SrCu7O12 in Im-3 | r2SCAN | cell parameter a 7.254 angstrom
cinnabar-type mercuric selenide in P3_221, Pb_Hg, 1 in 12 | vdW-DF3-opt2 | computed widest gap in the density of states around E_F 0.634 eV | computed energy gap between occupied and unoccupied states 0.634 eV [lab value: undoped HgSe (F-43m): band gap = 0.0 eV (zero-gap material)]